DFT results

Compound & Space group & Case & Theory & Remark & Result & experiment \\
\hline
LiAsTe2 & P3m1 & - & DFT-r2SCAN & - & formation energy -0.36 eV per atom & - \\
K$_3$TlAl$_4$Te$_8$ & Cc & - & DFT-r2SCAN & - & net magnetic moment 0.00 μB per atom & - \\
YCuTe2 & P63mc & - & DFT-HSE06 & - & volume 28.7 Å³ per atom & - \\
Ba$_2$SrWO$_6$ & C2/m & - & DFT-r2SCAN & - & volume 15.8 Å³ per atom & - \\
Li2Nd2Ti3O10 & P21/c & - & DFT-r2SCAN & - & formation energy -3.34 eV per atom & - \\
aluminum arsenate & I$\bar{4}$ & - & a calculation of effective masses (r2SCAN on HSE06's structure, without spin-orbit coupling) & - & mean hole mass 10.35 mₑ; density-of-states mass of the electrons 0.56 mₑ; electron mass in the lightest direction 0.55 mₑ; electron mass in the heaviest direction 0.58 mₑ; electrons' distance to the next band at their edge 3.99 eV; density-of-states mass of the holes 14.90 mₑ & - \\
LiNbI$_2$Cl$_6$ & P2/m & - & r2SCAN+rVV10 & - & static dielectric constant 13.3 & - \\
Pb2(CO3)Br2 & P4/mbm & - & DFT-HSE06 & - & calculated band gap 3.72 eV & - \\
Zr$_2$NBr$_2$ & P$\bar{3}$m1 & - & r2SCAN+rVV10 & - & volume 19.6 Å³ per atom & - \\
PdBe$_4$Zn & F$\bar{4}$3m & - & DFT-r2SCAN & - & formation energy -0.32 eV per atom & - \\
Sc$_2$SbO$_2$ & I4/mmm & - & r2SCAN+rVV10 & - & least plasma energy over polarisations 0.47 eV; share of sunlight that a flat surface absorbs 49 %; plasmonic quality −ε1/ε2 at 633 nm 0.00; reflectance at 633 nm 26 %; transmittance of daylight through a film 10 nm thick 65 %; contrast of the reflectance between polarisations at 633 nm 3 points & - \\
TiP-type HfAs & - & - & DFT-r2SCAN & - & resistivity at 300 K of a square wire 8 nm wide in r2SCAN 55.1 μΩ cm & - \\
BaAg2Tl & P63/mmc & - & DFT-r2SCAN & - & density 7.90 g/cm³; energy above competing phases 109 meV/atom; cohesive energy 2.67 eV/atom; states at Fermi level 0.50 per eV per atom & - \\
Sc3CBi & Pm-3m & - & DFT-r2SCAN & - & volume 19.0 Å³ per atom & - \\
Pd$_2$SbTe & P$\bar{6}$m2 & - & r2SCAN, for the best-conducting or the mean polarisation & - & energy of the lowest plasmon for the best-conducting or the mean polarisation 16.89 eV & - \\
Cs$_2$Na$_2$ZrTe$_4$ & C222 & - & r2SCAN+rVV10 & - & lowest optical vibration -9 cm⁻¹; highest vibration at Γ, with the longitudinal shift 248 cm⁻¹ & - \\
ScZrCu$_2$ & P4/mmm & ISPIN = 1 & DFT-r2SCAN & - & density 6.39 g/cm³; cohesive energy 4.55 eV/atom; states at Fermi level 1.004 per eV per atom & - \\
SrSn$_3$Se$_4$ & R3m & - & DFT-HSE06 & - & calculated least direct gap 0.41 eV & - \\
BeWN2 & P63mc & temperature: 300 & DFT-r2SCAN & - & mean lattice thermal conductivity with one isotope of each element at 300 K by the Boltzmann equation in r2SCAN 44.54 W/(m K); share of the heat-carrying phonons' scattering that is by four-phonon collisions at 300 K by the Boltzmann equation in r2SCAN 3 %; free path beyond which half of the heat is carried at 300 K by the Boltzmann equation in r2SCAN 80.9 nm & - \\
Na$_2$Ca(CO$_3$)$_2$ & P1 & - & DFT-PBEsol & - & bulk modulus 45 GPa; shear modulus 20 GPa; Young's modulus 51 GPa & - \\
LiAuSe & Fddd & - & r2SCAN+rVV10 & without LO-TO splitting & highest zone-center phonon frequency 343 cm⁻¹ & - \\
LiMgI & Cmcm & - & r2SCAN+rVV10 & - & formation energy -0.74 eV per atom & - \\
LuScS$_3$ & R3c & - & r2SCAN+rVV10 & - & volume 22.1 Å³ per atom & - \\
RaZr$_4$S$_8$ & R3m & - & DFT-r2SCAN & - & volume 28.3 Å³ per atom & - \\
LiTaN$_2$ & R$\bar{3}$m & - & optB86b-vdW & - & formation energy -1.20 eV per atom & - \\
MgMoB3 & Cmcm & - & DFT-r2SCAN & - & volume 9.6 Å³ per atom & - \\
titanium dioxide-II & - & - & DFT-HSE06 & - & calculated least direct gap 4.28 eV & TiO2 (anatase, I41/amd): smallest direct gap 3.5 eV \\
KAsH$_2$ & P2$_1$/m & element: K & PBEsol, harmonic & - & frequency of the lowest optical phonon at the zone's centre by PBEsol (negative if imaginary) 32 cm⁻¹; highest phonon at Γ without the LO shift by PBEsol 2024 cm⁻¹; lowest phonon among the waves that double the cell (negative if imaginary) by PBEsol 20 cm⁻¹; most imaginary phonon (negative, or 0 if there is none) by PBEsol 0 cm⁻¹; top of the phonon spectrum by PBEsol 2034 cm⁻¹; mean phonon frequency by PBEsol 530 cm⁻¹ & - \\
Zr$_3$Se$_4$ & Cmmm & - & DFT-r2SCAN & - & share of sunlight that a flat surface absorbs 44 %; plasmonic quality −ε1/ε2 at 633 nm 0.92; reflectance at 633 nm 56 %; share of daylight that a film 10 nm thick passes 67 % & - \\
ZrBe2As & P4/nmm & - & DFT-r2SCAN & - & volume 14.8 Å³ per atom & - \\
CuScSeS & C2/m & - & DFT-HSE06 & - & calculated band gap 1.79 eV & - \\
LiRhCuSb & F-43m & - & r2SCAN+rVV10 & - & volume 14.5 Å³ per atom & - \\